DFT results

Crystal; Space group; Case; Functional; Strain-induced change in total energy [meV/atom]; Mean in-plane stress (negative in compression) [GPa]
In2GeTe; I-42d, #122; +1.6% biaxial strain parallel to (001), zero out-of-plane strain; PBEsol; 4.563; 1.361
SrCuO2; Cmcm, #63; -3% biaxial strain parallel to (010), zero out-of-plane strain; optPBE-vdW; 17.92; -6.674
wolframite-type InVO4; P2/c, #13; -1.5% biaxial strain parallel to (001); PBEsol; 4.340; -4.314
Al3As2Sb; Imm2, #44; +1.5% biaxial strain parallel to (010); SCAN+rVV10; 4.904; 2.117